## orthorhombic MgNiAl5 [Pmmn]
r2SCAN meta-GGA results
enthalpy of formation: -0.17 eV per atom

## monoclinic GdAlO2 [P2_1/c]
r2SCAN meta-GGA results
enthalpy of formation: -3.01 eV per atom